DFT results

Calculations on He at a vacancy trap site in Ti [P63/mmc] with r²SCAN+rVV10 on rescaled r²SCAN geometries (remark: not checked against measurements) yield a log10 of the vacancies per host atom needed to trap half of the He (100 °C) of -19.2, a log10 of the vacancies per host atom needed to trap half of the He (400 °C) of -11.3 and a log10 of the vacancies per host atom needed to trap half of the He (800 °C) of -7.5.
Calculations on He bound to the Al vacancy in ScAl intermetallic [Pm-3m] with r²SCAN (remark: not checked against measurements) yield a log10 of the vacancies per host atom needed to trap half of the He (100 °C) of -20.1, a log10 of the vacancies per host atom needed to trap half of the He (400 °C) of -11.4 and a log10 of the vacancies per host atom needed to trap half of the He (800 °C) of -7.4.